formula & system & functional & remark & initial-state Ga 1s binding-energy shift (relative to its element's mean in the defect-free film) [eV] & initial-state Ga 1s binding-energy shift (relative to the same atom without the defect) [eV] \\
\hline
amorphous InGaZnO_x (In/Ga/Zn molar ratio 2/1/2) & Ga atom (bonded to 4 O; 2.93 Å from the defect) at interstitial H (charge +1; as a hydroxyl; nearest metals Ga at 2.3 Å, Zn at 2.4 Å, Ga at 2.5 Å, Ga at 2.9 Å and In at 3.3 Å) & DFT-r2SCAN & not checked against measurements; a learned potential made the glass; includes a lasting rearrangement of the glass; without the cell's charged background, about 0.2 eV higher per unit of positive charge; with the core hole its sign may differ & 0.20 & 0.02 \\
low-density amorphous InGaZnO₄ (5.53 g/cm³) & Ga atom (with a share of the trapped electrons; neighbours O at 1.86, 1.86 and 1.93 Å; nearest metal In at 2.65 Å; 1.8 Å from the defect) at an O vacancy (charge 0; the missing O was bonded to 2 In and 1 Ga; nearest metals Ga at 1.8 Å, In at 1.8 Å, In at 2.7 Å, Ga at 2.9 Å and Zn at 3.3 Å) & DFT-r2SCAN & not checked against measurements; a learned potential made the glass; with the core hole its sign may differ & -0.14 & 0.16 \\
amorphous InGaZnO_x (In/Ga/Zn molar ratio 3/1/1) & Ga atom (bonded to 5 O; 3.91 Å from the defect) at an O vacancy holding one H (charge +1; as H on metal; the missing O was bonded to 2 In and 1 Zn; nearest metals In at 1.8 Å, Zn at 1.9 Å, In at 2.1 Å, In at 3.3 Å and Zn at 3.4 Å) & DFT-r2SCAN & not checked against measurements; a learned potential made the glass; includes a lasting rearrangement of the glass; without the cell's charged background, about 0.2 eV higher per unit of positive charge; with the core hole its sign may differ & -0.06 & -0.07 \\
amorphous InGaZnO_x (In/Ga/Zn molar ratio 1/3/2) & Ga atom (bonded to 4 O; 3.94 Å from the defect) at an O vacancy holding one H (charge -1; as H on metal; the missing O was bonded to 2 In, 1 Ga and 1 Zn; nearest metals In at 2.0 Å, In at 2.2 Å, Ga at 2.2 Å, Zn at 2.3 Å and Ga at 3.5 Å) & DFT-r2SCAN & not checked against measurements; a learned potential made the glass; metals trap two of the electrons, and in HSE06 such forms are almost never as stable as charge +1; without the cell's charged background, about 0.2 eV higher per unit of positive charge; with the core hole its sign may differ & -0.42 & -0.02 \\
amorphous In-Ga-O with In:Ga = 1:5 & Ga atom (bonded to 5 O; 3.42 Å from the defect) at an O vacancy holding two H (charge +2; as one H on metal and a hydroxyl; the missing O was bonded to 3 Ga; nearest metals Ga at 2.0 Å, Ga at 2.2 Å, Ga at 2.6 Å, Ga at 3.2 Å and Ga at 3.4 Å) & DFT-r2SCAN & not checked against measurements; a learned potential made the glass; without the cell's charged background, about 0.2 eV higher per unit of positive charge; with the core hole its sign may differ & 0.02 & 0.05 \\
amorphous In-Ga oxide (In:Ga = 1:1) & Ga atom (neighbours O at 1.86, 1.86, 1.90, 1.91 and 2.13 Å; nearest metal In at 2.99 Å; 3.01 Å from the defect) at an O vacancy (charge +2; the missing O was bonded to 1 In and 2 Ga; nearest metals Ga at 1.7 Å, Ga at 1.8 Å, In at 2.1 Å, Ga at 3.0 Å and Ga at 3.2 Å) & DFT-r2SCAN & not checked against measurements; a learned potential made the glass; without the cell's charged background, about 0.2 eV higher per unit of positive charge; with the core hole its sign may differ & -0.67 & -0.39 \\
amorphous In-Ga-Zn oxide (In:Ga:Zn = 2:2:1) & Ga atom (bonded to 4 O; 3.97 Å from the defect) at interstitial H (charge -1; as H on metal; nearest metals Ga at 1.6 Å, In at 2.5 Å, Zn at 3.3 Å, Zn at 3.3 Å and In at 3.3 Å) & DFT-r2SCAN & not checked against measurements; a learned potential made the glass; usually not the lowest form at this charge; without the cell's charged background, about 0.2 eV higher per unit of positive charge; with the core hole its sign may differ & -0.23 & -0.08 \\
amorphous InGaZnO_x (In/Ga/Zn molar ratio 1/1/4) & Ga atom (bonded to 4 O; 3.10 Å from the defect) at interstitial H (charge +1; as a hydroxyl; nearest metals Zn at 2.5 Å, Zn at 2.5 Å, In at 2.6 Å, Zn at 2.7 Å and In at 2.7 Å) & DFT-r2SCAN & not checked against measurements; a learned potential made the glass; includes a lasting rearrangement of the glass; without the cell's charged background, about 0.2 eV higher per unit of positive charge; with the core hole its sign may differ & -0.22 & -0.01 \\
amorphous Ga-Zn-O with Ga:Zn = 2:1 & Ga atom (bonded to 6 O; 3.88 Å from the defect) at interstitial H (charge -1; as H on metal; nearest metals Zn at 1.7 Å, Zn at 1.8 Å, Zn at 1.9 Å, Ga at 3.1 Å and Ga at 3.5 Å) & DFT-r2SCAN & not checked against measurements; a learned potential made the glass; usually not the lowest form at this charge; includes a lasting rearrangement of the glass; without the cell's charged background, about 0.2 eV higher per unit of positive charge; with the core hole its sign may differ & -0.09 & 0.22 \\
amorphous Ga-Zn-O with Ga:Zn = 1:1 & Ga atom (bonded to 4 O; 2.37 Å from the defect) at interstitial H (charge +1; as a hydroxyl; nearest metals Ga at 2.4 Å, Ga at 2.4 Å, Ga at 2.9 Å, Ga at 3.1 Å and Ga at 3.7 Å) & DFT-r2SCAN & not checked against measurements; a learned potential made the glass; without the cell's charged background, about 0.2 eV higher per unit of positive charge; with the core hole its sign may differ & 0.29 & 0.25 \\
amorphous In-Ga-O with In:Ga = 1:2 & Ga atom (bonded to 4 O; 3.73 Å from the defect) at interstitial H (charge +1; as a hydroxyl; nearest metals Ga at 2.5 Å, Ga at 2.6 Å, In at 2.7 Å, Ga at 2.7 Å and In at 2.9 Å) & DFT-r2SCAN & not checked against measurements; a learned potential made the glass; includes a lasting rearrangement of the glass; without the cell's charged background, about 0.2 eV higher per unit of positive charge; with the core hole its sign may differ & 0.62 & 0.18 \\
amorphous InGaZnO_x (In/Ga/Zn molar ratio 1/2/1) & Ga atom (bonded to 4 O; 3.36 Å from the defect) at an O vacancy (charge 0; the missing O was bonded to 1 In and 2 Ga; nearest metals Ga at 1.4 Å, In at 1.7 Å, Ga at 2.9 Å, Zn at 3.3 Å and Ga at 3.4 Å) & DFT-r2SCAN & not checked against measurements; a learned potential made the glass; with the core hole its sign may differ & -0.15 & -0.25 \\
amorphous In-Ga-Zn oxide (In:Ga:Zn = 3:1:2) & Ga atom (bonded to 4 O; 3.93 Å from the defect) at an O vacancy (charge +2; the missing O was bonded to 2 In and 1 Ga; nearest metals Ga at 2.4 Å, In at 2.6 Å, Ga at 3.2 Å, In at 3.3 Å and Zn at 3.4 Å) & DFT-r2SCAN & not checked against measurements; a learned potential made the glass; without the cell's charged background, about 0.2 eV higher per unit of positive charge; with the core hole its sign may differ & -0.15 & 0.03 \\
amorphous InGaZnO_x (In/Ga/Zn molar ratio 1/3/6) & Ga atom (bonded to 4 O; 3.52 Å from the defect) at an O vacancy holding two H (charge +2; as one H on metal and a hydroxyl; the missing O was bonded to 1 In, 1 Ga and 2 Zn; nearest metals Ga at 1.9 Å, Zn at 2.0 Å, Zn at 2.2 Å, In at 3.1 Å and Ga at 3.5 Å) & DFT-r2SCAN & not checked against measurements; a learned potential made the glass; without the cell's charged background, about 0.2 eV higher per unit of positive charge; with the core hole its sign may differ & 0.38 & 0.10 \\
amorphous Ga₂O₃ & Ga atom (bonded to 4 O; 3.00 Å from the defect) at an O vacancy (charge +2; the missing O was bonded to 3 Ga; nearest metals Ga at 1.9 Å, Ga at 2.1 Å, Ga at 2.3 Å, Ga at 3.0 Å and Ga at 3.1 Å) & DFT-r2SCAN & not checked against measurements; a learned potential made the glass; includes a lasting rearrangement of the glass; without the cell's charged background, about 0.2 eV higher per unit of positive charge; with the core hole its sign may differ & 0.40 & 0.04 \\
amorphous In-Ga oxide (In:Ga = 3:1) & Ga atom (bonded to 4 O; 2.49 Å from the defect) at interstitial H (charge +1; as a hydroxyl; nearest metals Ga at 2.4 Å, In at 2.5 Å, Ga at 2.5 Å, In at 2.5 Å and In at 2.6 Å) & DFT-r2SCAN & not checked against measurements; a learned potential made the glass; the structure isn't a minimum in HSE06; without the cell's charged background, about 0.2 eV higher per unit of positive charge; with the core hole its sign may differ & -0.07 & 0.14 \\
amorphous InGaZnO_x (In/Ga/Zn molar ratio 5/1/6) & Ga atom (bonded to 4 O; 3.01 Å from the defect) at interstitial H (charge -1; as H on metal; nearest metals Zn at 1.7 Å, Zn at 1.8 Å, In at 2.6 Å, In at 2.9 Å and Ga at 3.0 Å) & DFT-r2SCAN & not checked against measurements; a learned potential made the glass; usually not the lowest form at this charge; without the cell's charged background, about 0.2 eV higher per unit of positive charge; with the core hole its sign may differ & 0.20 & 0.01 \\
amorphous InGaZnO_x (In/Ga/Zn molar ratio 1/4/1) & Ga atom (bonded to 4 O; 3.62 Å from the defect) at interstitial H (charge +1; as a hydroxyl; nearest metals Ga at 2.5 Å, Zn at 2.5 Å, In at 3.0 Å, Ga at 3.4 Å and In at 3.4 Å) & DFT-r2SCAN & not checked against measurements; a learned potential made the glass; without the cell's charged background, about 0.2 eV higher per unit of positive charge; with the core hole its sign may differ & 0.67 & -0.03 \\
amorphous Ga-Zn-O with Ga:Zn = 1:2 & Ga atom (bonded to 4 O; 3.35 Å from the defect) at interstitial H (charge -1; as a hydroxyl; nearest metals Ga at 2.4 Å, Zn at 2.5 Å, Zn at 2.5 Å, Zn at 2.6 Å and Zn at 3.0 Å) & DFT-r2SCAN & not checked against measurements; a learned potential made the glass; it may ionize in a larger cell; metals trap two of the electrons, and in HSE06 such forms are almost never as stable as charge +1; without the cell's charged background, about 0.2 eV higher per unit of positive charge; with the core hole its sign may differ & -0.07 & -0.13 \\
amorphous Ga-Zn-O with Ga:Zn = 1:5 & Ga atom (neighbours O at 1.82, 1.83, 1.85 and 1.94 Å; nearest metal Zn at 2.99 Å; 3.6 Å from the defect) at interstitial H (charge +1; as a hydroxyl; nearest metals Zn at 2.6 Å, Zn at 2.7 Å, Zn at 2.8 Å, Zn at 3.0 Å and Zn at 3.0 Å) & DFT-r2SCAN & not checked against measurements; a learned potential made the glass; includes a lasting rearrangement of the glass; without the cell's charged background, about 0.2 eV higher per unit of positive charge; with the core hole its sign may differ & -0.18 & -0.30 \\